{"compound": "Eu1 Mg1 Sb1", "space_group": "I4/mmm, tetragonal", "method": "GGA-PBEsol", "formation energy per atom [eV atom⁻¹]": -0.82}
{"compound": "Ag1 La2 Pd2", "space_group": "Cmmm, orthorhombic", "system": "-3% biaxial strain in (001), no Poisson relaxation", "method": "r²SCAN", "mean density of states in a window of roughly ±0.2 eV centred on EF [states/eV per atom]": 0.655, "strain energy Es [meV per atom]": 24.55, "average in-plane stress (tensile positive) [GPa]": -5.608}
{"compound": "SrCa3Cu4", "space_group": "P3m1", "method": "GGA-PBEsol", "bulk modulus B0 [GPa]": 30}
{"compound": "CaHF", "space_group": "P-43m", "method": "HSE06", "calculated band gap Eg [eV]": 5.03}
{"compound": "Bi1 Lu4 S4 Sb1", "space_group": "P4/mmm, tetragonal", "system": "lattice fixed to that of Gd4BiSbS4", "method": "HSE06", "mean density of states in a window of roughly ±0.2 eV centred on EF [states/eV per atom]": 0.356}
{"compound": "Co2 Ge1 Si1 Sr2", "space_group": "P4mm, tetragonal", "system": "lattice fixed to that of Sr2Rh2GeSi", "method": "GGA-PBEsol", "mean density of states in a window of roughly ±0.2 eV centred on EF [states/eV per atom]": 1.044}
{"compound": "C2 N4 O4 S3", "space_group": "C2/c, monoclinic", "system": "at 3 GPa", "method": "HSE06+D3(BJ)", "remark": "without LO-TO splitting", "highest optical phonon frequency at Γ [cm-1]": 1649}
{"compound": "Br2 Ca1 Pb1 Se2 Tl2", "space_group": "R3m, rhombohedral", "method": "LDA", "remark": "doubtful: it includes the strain energy of another functional's geometry", "formation energy per atom [eV atom⁻¹]": -1.18}
{"compound": "Fe1 S3 U1", "space_group": "Cmcm, orthorhombic", "method": "LDA", "mean atomic volume [Å³ per atom]": 15.5}
{"compound": "Ba2MgP2", "space_group": "Cmc21", "method": "SCAN0", "calculated band gap Eg [eV]": 2.44}
{"compound": "Hf2 S8 Ta1 Zr1", "space_group": "P3m1, trigonal", "method": "r²SCAN-L", "mean density of states in a window of roughly ±0.4 eV centred on EF [states/eV per atom]": 0.246}
{"compound": "HP2-SiS2", "space_group": "P21/c", "method": "GW (G0W0 from r²SCAN)", "calculated band gap Eg [eV]": 4.33}